monoclinic CsK2Au3C6 in C2/m by r2SCAN -> density 4.676 g/cm³, mean distance to the nearest neighbour 1.891 Å, lattice constant a 11.99 Å, lattice constant b 6.368 Å, lattice constant c 8.233 Å, β of the conventional cell 98.91 °
monoclinic Y2Sc4O9 in Cm, neutral Sc on the Y site (site 2 of 2), 30-site supercell, all Δμ = 0 relative to the elemental phases by r²SCAN+D3(BJ)-ATM (remark: doubtful: it includes the strain energy of another functional's geometry) -> defect formation energy 0.18 eV
monoclinic CaNb3O8 in Cm, neutral Nb interstitial, 36-site supercell, all Δμ = 0 relative to the elemental phases by PBEsol -> defect formation energy 1.43 eV
triclinic Ti2Mo8Ge3Si3 in P1, neutral Ti monovacancy, 32-site supercell, all Δμ = 0 relative to the elemental phases by HSE06 (remark: doubtful: it includes the strain energy of another functional's geometry) -> defect formation energy 2.42 eV
BaAu3TlIn2 in Pm by PBEsol -> density of states within about 0.4 eV of the Fermi level 0.391 states/eV per atom, highest zone-centre vibration of the computed cell 148.1 cm⁻¹, energy of mixing from BaAu3In3 and BaAu3Tl3 in the Pmmn structure 2.287 meV/atom, Poisson's ratio (Hill average) 0.352, longitudinal speed of sound in a polycrystal 2.895 km/s, transverse speed of sound in a polycrystal 1.384 km/s
tetragonal CaHf4Zn5 in P4/mmm by PBEsol -> bulk modulus 99 GPa
monoclinic KGeF3 in P21/m, neutral K interstitial, 30-atom supercell by PBEsol -> largest shift of a host atom 0.796 Å
SrMgNiGa in R3m by GAM -> density of states within about 0.4 eV of the Fermi level 0.662 states/eV per atom